Computed values

With r2SCAN, we obtain for AlIn3Se4 in Pm-3m (remark: doubtful: the cell and its end members may not have kept one structure) an alloy formation enthalpy from the Fm-3m parent compounds InSe and AlSe of 36.02 meV/atom.